Formula  System  Functional  Remark  Result
polar orthorhombic (Pca21) ZrO2 with La on 9.38% of the cation sites and V on 9.38% of the cation sites  stress-free, one quasi-random Zr26La3V3O64 cell  DFT (LDA)  -  one third of the trace of the static dielectric tensor at fixed strain 30.9; static dielectric tensor component ε_11 at fixed strain, with 1 along the long axis a 26.0; strain-clamped static dielectric constant ε_bb 32.5; static dielectric tensor component ε_33 at fixed strain, with 3 along the polar axis c 34.3
anatase TiO2 co-doped with 1 Sc and 1 P on Ti sites per 16 formula units  stress-free P1 cell, most stable atomic arrangement found, axes from the ideal anatase lattice (a ≤ b), evaluated for a single domain at 0 K with strain clamped  DFT (LDA)  the same calculation in r2SCAN+rVV10 missed its lab check; the cell is polar, so this may be a frozen ferroelectric's response  avg. static dielectric constant κ 44.6; a-axis static dielectric constant 57.2; static permittivity ε_b 53.8; zero-frequency relative permittivity for E ∥ c 22.7
polar Pca2₁ phase of HfO2 with 3.12 cat.% Ba and 6.25 cat.% Ta  fully relaxed, single Hf29Ta2BaO64 SQS  DFT (LDA)  -  one third of the trace of the static dielectric tensor at fixed strain 22.5; static dielectric tensor component ε_11 at fixed strain, with 1 along the long axis a 20.3; strain-clamped static dielectric constant ε_bb 25.3; static dielectric tensor component ε_33 at fixed strain, with 3 along the polar axis c 21.9
Ruddlesden-Popper Sr5Ti4O13 with 2 Zr for Ti in 2 formula units  lowest arrangement found, stress-free, space group Cc, the ideal Ruddlesden-Popper cell's axes a ≤ b, single domain at 0 K and fixed strain  r2SCAN+rVV10 with PBEsol's Born charges and ε∞  this method missed its lab check; the cell is polar, so this may be a frozen ferroelectric's response  avg. static dielectric constant κ 147; a-axis static dielectric constant 203; static permittivity ε_b 203; zero-frequency relative permittivity for E ∥ c 34.5
tetragonal polymorph of ZrO2 (P42/nmc) with 6.25% of its cation sites taken by Mg and 12.5% by Ta  fully relaxed, single Zr26Ta4Mg2O64 SQS  DFT (LDA)  the same calculation in r2SCAN+rVV10 missed its lab check  one third of the trace of the static dielectric tensor at fixed strain 49.1; minimum principal value of the static relative permittivity tensor at fixed strain 20.7; intermediate principal static κ at fixed strain 54.6; largest principal static dielectric constant at fixed strain 72.1
polar orthorhombic (Pca21) ZrO2 with Na on 6.25% of the cation sites and compensating vacancies on 4.69% of the O sites  stress-free, one quasi-random Zr30Na2O61 cell  DFT-HSE06  -  one third of the trace of the static dielectric tensor at fixed strain 24.9; static dielectric tensor component ε_11 at fixed strain, with 1 along the long axis a 21.7; strain-clamped static dielectric constant ε_bb 24.9; static dielectric tensor component ε_33 at fixed strain, with 3 along the polar axis c 27.9
perovskite CaTiO3 with 6 Nd for Ca and 6 Al for Ti in 8 formula units  one quasi-random cell, stress-free, space group Pm, pseudocubic axes a ≤ b ≤ c, single domain at 0 K and fixed strain  DFT (LDA)  the same calculation in r2SCAN+rVV10 missed its lab check; r2SCAN+rVV10 overestimates undoped CaTiO3's permittivity  avg. static dielectric constant κ 26.2; a-axis static dielectric constant 29.4; static permittivity ε_b 24.8; zero-frequency relative permittivity for E ∥ c 24.2
BaTiO3 (perovskite, 8 f.u. cell, 4 Bi in place of Ba, 4 Sc in place of Ti)  single special quasirandom structure, zero stress, SG Cc, pseudocubic a ≤ b ≤ c, monodomain, 0 K, clamped  r2SCAN+rVV10 with PBEsol's Born charges and ε∞  this method missed its lab check; the cell is polar, so this may be a frozen ferroelectric's response  avg. static dielectric constant κ 39.8; a-axis static dielectric constant 47.6; static permittivity ε_b 47.6; zero-frequency relative permittivity for E ∥ c 24.2
Sr:ZrO2, monoclinic P21/c, with Sr on 3.12% of cation sites, compensating V_O on 1.56% and uncompensated V_O on 1.56% of O sites  fully relaxed, single Zr31SrO62 SQS  DFT (LDA)  not checked against measurements  one third of the trace of the static dielectric tensor at fixed strain 19.7; mean electronic dielectric constant 5.60; minimum principal value of the static relative permittivity tensor at fixed strain 16.1; intermediate principal static κ at fixed strain 20.7; largest principal static dielectric constant at fixed strain 22.5
tetragonal (P42/nmc) phase of ZrO2 with cation-site Al on 3.12% of cation sites and anion-site H on 1.56% of anion sites  fully relaxed, single Zr31AlO63H SQS  DFT-r2SCAN  the same calculation in r2SCAN+rVV10 missed its lab check  one third of the trace of the static dielectric tensor at fixed strain 51.2; minimum principal value of the static relative permittivity tensor at fixed strain 18.3; intermediate principal static κ at fixed strain 65.4; largest principal static dielectric constant at fixed strain 69.9
polar orthorhombic (Pca21) HfO2 with Mg on 3.12% of the cation sites, compensating vacancies on 1.56% of the O sites and uncompensated vacancies on 1.56% of the O sites  stress-free, one quasi-random Hf31MgO62 cell  DFT-HSE06  not checked against measurements  one third of the trace of the static dielectric tensor at fixed strain 20.7; mean electronic dielectric constant 4.49; static dielectric tensor component ε_11 at fixed strain, with 1 along the long axis a 18.1; strain-clamped static dielectric constant ε_bb 22.0; static dielectric tensor component ε_33 at fixed strain, with 3 along the polar axis c 22.0
tetragonal (P42/nmc) HfO2 with La on 6.25% of the cation sites and compensating vacancies on 1.56% of the O sites, with the dopants filling adjacent cation planes in turn, normal to the polar phase's b axis  stress-free, Hf30La2O63 cell  r2SCAN+rVV10  this method missed its lab check; the tetragonal cell is distorted, and is tetragonal only on average  one third of the trace of the static dielectric tensor at fixed strain 30.6; minimum principal value of the static relative permittivity tensor at fixed strain 23.2; intermediate principal static κ at fixed strain 27.0; largest principal static dielectric constant at fixed strain 41.7